First-principles data

[LAK] Ca2GeO4 in P-3m1: theoretical band gap = 4.4 eV
[PBE] C3Ga5N in P6_3mc (remark: doubtful): mean electron effective mass = 0.14 m_e
[PBE] Si4TiZr in F222 (remark: doubtful: it includes the strain energy of another functional's geometry): formation energy = -0.5 eV/atom
[r²SCAN] N3Nb2V in P-6m2, at a pressure of 16 GPa: density of states within about 0.2 eV of the Fermi level = 0.116 states/eV per atom
[r²SCAN] RuCoCuAl in F-43m: density of states within about 0.2 eV of the Fermi level = 0.885 states/eV per atom, mean Fermi velocity = 2.941 10⁵ m/s, spin polarisation near the Fermi level = -72.49 %, largest spin moment on one atom = 1.476 μB
[PBE] CGe3 in P6_3mc: lattice constant a = 3.657 Å, lattice constant c = 12.32 Å, density = 5.353 g/cm³, mean distance to the nearest neighbour = 2.145 Å, shortest distance from C to its first shell of neighbours = 2.012 Å, longest distance from C to its first shell of neighbours = 2.190 Å
[PBEsol] BiBr6Cs2Cu in P4/mmm: formation energy = -1.2 eV/atom
[PBEsol] HgSSeZn in P3m1, +1.6% equibiaxial strain in (0001): strain normal to the (0001) plane = -1.175 %
[LAK] YLu2ScO6 in R3: hole mass (harmonic mean over directions) = 1.261 m_e
[HSE06] Pb3ZrTi2O9 in Pm, -1.5% uniaxial strain along [010]: theoretical smallest direct gap = 3.534 eV
[PBEsol] EuGeN2 in P3m1, on the lattice of EuSiN2: mean Fermi velocity = 1.376 10⁵ m/s, largest spin moment on one atom = 6.489 μB
[PBEsol] Al8Co4Zr in I4/mmm: density = 5.115 g/cm³, mean distance to the nearest neighbour = 2.510 Å, lattice constant a = 8.377 Å, lattice constant c = 5.022 Å, mean distance from the Zr site to its 20 nearest neighbours = 3.094 Å
[PBE] O4SiZr in F-43m: formation energy = -3.0 eV/atom; vs measured: O4SiZr (zircon, I41/amd): formation enthalpy -2035.5 kJ/mol, or -3.5161 eV/atom (298 K, drop solution calorimetry)
[PBE] NiAg2Al3 in P4/mmm, +0.75% biaxial strain in the (001) plane: volume = 15 Å³/atom
[PBEsol] Ag2AlCo in P3m1: density of states within about 0.2 eV of the Fermi level = 0.649 states/eV per atom, mean Fermi velocity = 3.886 10⁵ m/s, spin polarisation near the Fermi level = -38.38 %
[PET-MAD-S 1.6 (machine-learned potential)] CGe4Si4Sn in Cm (remark: without LO-TO splitting): highest zone-center phonon frequency = 703 cm-1